Relaxed structures from a DFT study of a free-standing (-101) film of 8 cation layers cut from monoclinic (P21/c) HfO2; with 5 H2O taken up on each face per 35 Å² cell

They can include metastable forms, forms that only their symmetry keeps from distorting, and reference structures, such as a clean host or a free molecule. Many lattices were held, and may come from another functional. Learned potentials proposed many of the starting structures, and made any amorphous part.

A film (20 H, 16 Hf and 42 O atoms), relaxed in r2SCAN+rVV10:
78
Lattice="5.1829 0 0 0 6.6928 0 0 0 35.3" pbc="T T F"
H 0.397 4.917 6.981
H 2.272 6.384 7.09
O 1.333 4.772 7.16
O 2.777 0.426 7.483
H 1.543 3.075 7.835
H 1.846 1.536 8.101
H 1.444 4.92 8.141
H 3.335 6.68 8.166
O 1.407 2.363 8.498
H 4.734 2.836 8.868
O 3.915 3.363 8.9
H 4.173 4.314 9.052
O 4.238 5.909 9.493
H 4.914 6.605 9.551
O 1.71 4.803 9.772
H 0.766 4.956 9.954
Hf 2.384 2.758 10.51
O 1.37 0.855 10.648
O 3.799 1.371 10.997
Hf 2.829 6.171 11.082
O 3.459 4.162 11.591
O 0.871 3.075 11.796
Hf 0.211 1.124 12.392
O 1.256 5.817 12.567
O 3.945 6.295 12.871
Hf 4.95 4.33 12.999
O 4.348 2.413 13.635
O 1.753 1.306 13.763
Hf 2.352 6.07 14.43
O 1.325 4.097 14.558
O 3.823 4.572 14.827
Hf 2.794 2.595 14.954
O 3.403 0.66 15.621
O 0.808 6.267 15.738
Hf 0.199 4.325 16.391
O 1.236 2.356 16.524
O 3.916 2.831 16.795
Hf 4.952 0.864 16.938
O 4.342 5.615 17.592
O 1.75 4.53 17.702
Hf 2.361 2.588 18.355
O 1.325 0.621 18.497
O 3.828 1.096 18.769
Hf 2.79 5.82 18.902
O 3.399 3.878 19.555
O 0.811 2.792 19.671
Hf 0.203 0.857 20.339
O 1.232 5.573 20.466
O 3.916 6.048 20.734
Hf 4.943 4.075 20.863
O 4.346 2.146 21.531
O 1.757 1.04 21.658
Hf 2.359 5.814 22.294
O 1.355 3.849 22.421
O 3.848 4.328 22.726
Hf 2.803 2.328 22.901
O 3.464 0.376 23.496
O 0.867 5.983 23.7
Hf 0.239 3.973 24.21
O 1.209 2.081 24.297
O 3.963 2.596 24.644
Hf 4.977 0.694 24.782
H 3.361 5.187 25.342
O 4.304 5.341 25.521
H 2.327 3.54 25.737
O 1.652 4.238 25.795
H 1.587 5.831 26.238
O 1.329 0.089 26.39
H 2.147 0.617 26.422
O 4.006 1.091 26.796
H 0.755 3.467 27.124
H 4.446 1.918 27.191
H 4.05 5.23 27.154
H 4.144 0.38 27.459
O 0.199 3.028 27.809
O 3.944 5.381 28.134
H 4.88 3.764 28.205
H 3.009 5.235 28.319

A film (20 H, 16 Hf and 42 O atoms), relaxed in r2SCAN+rVV10:
78
Lattice="5.1829 0 0 0 6.6928 0 0 0 36.7" pbc="T T F"
H 3.565 6.387 6.984
O 4.374 5.985 7.322
H 0.774 6.509 7.537
O 1.656 0.028 7.939
H 1.815 2.993 8.292
H 4.209 5.934 8.292
H 1.518 1.438 8.574
H 1.785 6.036 8.629
O 1.431 2.389 8.941
H 4.784 2.837 9.312
O 3.946 3.331 9.356
H 4.196 4.277 9.513
O 4.333 5.877 10.025
O 1.806 4.818 10.133
H 4.957 6.621 10.093
H 0.846 4.969 10.213
Hf 2.403 2.766 10.96
O 1.376 0.859 11.07
O 3.803 1.369 11.441
Hf 2.835 6.165 11.516
O 3.439 4.154 12.063
O 0.86 3.082 12.208
Hf 0.219 1.125 12.826
O 1.269 5.824 12.999
O 3.961 6.295 13.307
Hf 4.965 4.335 13.432
O 4.374 2.413 14.079
O 1.775 1.314 14.183
Hf 2.368 6.075 14.861
O 1.339 4.103 14.988
O 3.837 4.576 15.263
Hf 2.809 2.6 15.386
O 3.414 0.664 16.057
O 0.82 6.273 16.166
Hf 0.213 4.331 16.824
O 1.252 2.362 16.956
O 3.932 2.835 17.23
Hf 4.967 0.869 17.371
O 4.357 5.62 18.026
O 1.764 4.536 18.136
Hf 2.377 2.593 18.786
O 1.339 0.627 18.93
O 3.843 1.101 19.205
Hf 2.803 5.826 19.341
O 3.417 3.883 19.986
O 0.827 2.794 20.104
Hf 0.216 0.86 20.774
O 1.249 5.586 20.902
O 3.931 6.054 21.172
Hf 4.965 4.085 21.287
O 4.363 2.153 21.971
O 1.779 1.042 22.092
O 1.388 3.863 22.834
Hf 2.377 5.83 22.752
O 3.879 4.332 23.155
Hf 2.809 2.322 23.328
O 3.479 0.386 23.973
O 0.872 5.991 24.137
Hf 0.225 3.99 24.601
O 1.17 2.103 24.707
O 3.927 2.638 25.101
Hf 4.99 0.704 25.299
H 2.718 3.517 25.8
O 1.979 4.178 25.981
H 2.394 5.056 25.994
O 4.554 5.314 26.03
O 1.502 0.294 26.84
H 2.419 0.691 26.922
H 4.342 4.903 26.884
O 4.016 1.102 27.175
H 1.421 6.29 27.515
H 4.036 2.677 27.814
H 4.317 0.506 27.869
O 4.069 3.585 28.238
H 3.148 3.836 28.412
H 0.5 4.335 28.578
O 1.304 4.859 28.795
H 1.182 5.104 29.716

A film (20 H, 16 Hf and 42 O atoms), relaxed in r2SCAN+rVV10:
78
Lattice="5.1829 0 0 0 6.6928 0 0 0 34.8" pbc="T T F"
H 3.143 0.453 7.023
H 0.655 6.583 6.983
O 4.062 0.72 7.241
O 1.553 6.525 7.339
H 3.969 1.592 7.688
H 3.175 3.453 7.763
H 1.558 5.852 8.063
H 1.118 1.548 8.16
O 1.151 2.51 8.332
H 0.207 2.815 8.405
O 3.738 3.208 8.508
H 4.264 6.368 8.495
H 4.067 4.782 8.886
O 4.253 5.705 9.242
O 1.728 4.868 9.528
H 0.78 5.028 9.662
Hf 2.416 2.774 10.227
O 1.416 0.884 10.416
O 3.838 1.332 10.69
Hf 2.817 6.178 10.873
O 3.506 4.165 11.299
O 0.901 3.093 11.547
Hf 0.224 1.143 12.112
O 1.283 5.826 12.317
O 3.969 6.296 12.63
Hf 4.97 4.331 12.743
O 4.341 2.422 13.355
O 1.755 1.308 13.519
Hf 2.366 6.079 14.191
O 1.333 4.103 14.31
O 3.835 4.572 14.577
Hf 2.805 2.599 14.698
O 3.426 0.67 15.366
O 0.829 6.27 15.503
Hf 0.209 4.329 16.144
O 1.25 2.361 16.277
O 3.927 2.835 16.546
Hf 4.966 0.87 16.695
O 4.344 5.621 17.338
O 1.752 4.533 17.465
Hf 2.374 2.591 18.107
O 1.336 0.626 18.256
O 3.841 1.1 18.525
Hf 2.8 5.824 18.659
O 3.42 3.883 19.299
O 0.833 2.791 19.435
Hf 0.214 0.862 20.104
O 1.244 5.581 20.225
O 3.925 6.051 20.493
Hf 4.957 4.074 20.611
O 4.347 2.154 21.284
O 1.75 1.04 21.447
Hf 2.379 5.822 22.059
O 1.378 3.858 22.172
O 3.875 4.328 22.485
Hf 2.816 2.318 22.69
O 3.494 0.368 23.253
O 0.916 5.989 23.503
Hf 0.226 3.975 23.929
O 1.248 2.129 24.113
O 4.008 2.576 24.386
Hf 5.008 0.687 24.574
H 3.372 5.126 25.139
O 4.32 5.285 25.273
O 1.662 4.449 25.56
H 1.476 5.371 25.915
O 1.147 0.253 26.294
H 1.675 3.786 26.307
H 2.798 0.644 26.397
O 3.742 0.949 26.47
H 3.711 1.911 26.643
H 4.152 4.3 26.735
H 0.584 0.009 27.039
H 1.381 1.871 27.114
O 4.148 3.626 27.458
O 1.475 2.742 27.561
H 0.556 3.01 27.778
H 3.251 3.572 27.817
